Calculated properties

At the rev-vdW-DF2 level, Si-terminated Mo$_{3}$Si(110) with 17.7 O per nm² preadsorbed plus a further adsorbed O atom (A = 1.35 nm²) (remark: this method missed its lab check on clean surfaces; the surface itself rearranges; the layer rearranges into a lower form than its reference; the layer has a lower arrangement that the search missed; may include a further rebuilding of the surface) shows a formation energy (against H2O(g) and H2(g)) of -0.77 eV and a change in adsorption energy from the clean surface (positive if weaker) of -0.11 eV.
According to RPBE//r2SCAN+rVV10, the reaction Fe* + 2 HCl(g) + N2H4(g) → FeCl2(N2H4)(g) + H2(g) at the added Fe atom (originally bonded to 4 Fe) on Fe(110) with an adatom (cell area 1.44 nm²) (remark: not checked against measurements) has an overall reaction energy per atom removed of -1.14 eV.
According to DD-PBE0 on HSE06 geometries, Ge replacing Al paired with Ge replacing Al (Ge$_{Al}$–Ge$_{Al}$) in wurtzite aluminum nitride (charge -1, spin 1/2, about Cs symmetry, nucleus: Ge with 4 N at 1.88 to 2.01 Å, part of the defect and with the most spin) (remark: this charge is never the stable one; the isotropic part lacks core polarization) has an isotropic ⁷³Ge hyperfine coupling a of -616 MHz and an axial ⁷³Ge hyperfine coupling b (A∥ = a + 2b) of -8.96 MHz.
At the rev-vdW-DF2//r2SCAN+rVV10 level, the etch step (*Ge)2GeBr2 + H2O(g) → (*Ge)GeBr2(OH) + *GeH (H2O breaking the Ge-Ge back bond; once the site has reacted with 1 Br2) on Ge(111) covered by 1 ML Br (one per top Ge atom) (cell area 1.25 nm²) (remark: not checked against measurements; an adsorbed atom starts beneath the surface; includes the strain of a crowded layer; other bonds change too) shows a reaction energy (from the separated reactants to the product) of -2.32 eV.
At the LAK + Boltzmann transport with a constant mean free path level, monoclinic Ta$_{4}$Pd$_{3}$Te$_{16}$ (C2/m) (r2SCAN-relaxed structure, b < c < a) (remark: not checked against measurements; without dispersion, so weakly bound layers or chains may lie too far apart) shows a transverse orbital magnetoresistance Δρ/ρ (averaged over three axes, with field times mean free path at 100 T nm) of 2.5 %, a transverse orbital magnetoresistance Δρ/ρ (averaged over three axes, with field times mean free path at 1000 T nm) of 63 %, a longitudinal orbital magnetoresistance Δρ/ρ (averaged over three axes, with field times mean free path at 100 T nm) of 1.7 % and a longitudinal orbital magnetoresistance Δρ/ρ (averaged over three axes, with field times mean free path at 1000 T nm) of 41 %.
At the r2SCAN molecular dynamics level, one impact of a neutral 25 eV Ar atom on Si(100)-(2×1), with one H on each dimer atom, after adding 5.1 HF per nm² (0° incidence, line of flight 1.55 Å from F located 0.4 Å above the top and 1.44 Å from Si located 0.5 Å under the top, surface temperature 0 K) (remark: one trajectory, not a mean) shows a kinetic energy of the atoms that stay (at the run's end, after 437 fs) of 9.20 eV, a gain in potential energy (at the run's end, after 437 fs) of 8.38 eV and an energy carried off by the damping that stands for the surrounding solid (at the run's end, after 437 fs) of 5.67 eV.
According to transition-state theory on r2SCAN+rVV10, a single Mn adatom on Al(111) under 3% of biaxial compression (remark: not checked against measurements; only a scale, as the barrier is under 3 kT) has a rate per path of hopping in the easiest direction (25 °C) of 6.4e+11 s⁻¹, a rate per path of hopping in the easiest direction (100 °C) of 8.2e+11 s⁻¹, a rate per path of hopping in the easiest direction (250 °C) of 1.1e+12 s⁻¹ and a rate per path of hopping in the easiest direction (400 °C) of 1.3e+12 s⁻¹.
According to r2SCAN+rVV10, a regular As-As bond near the Al$_{2}$O$_{3}$/As-terminated In$_{0.5}$Ga$_{0.5}$As(001) interface (1.2 Å into the In0.5Ga0.5As from interface 2, the lower As-terminated (001) face of In0.5Ga0.5As against Al2O3, total charge 0, reaction: among the atoms of As-As + HF, a step that breaks As-H, As-As and Al-F and forms As-As, As-H, Al-O, Al-F, O-Al and Al-F) (remark: one path at one site in one model; not checked against measurements) has an energy of the initial state relative to the neutral site alone and HF in the gas of -1.09 eV and an energy of the final state relative to the neutral site alone and HF in the gas of -2.05 eV.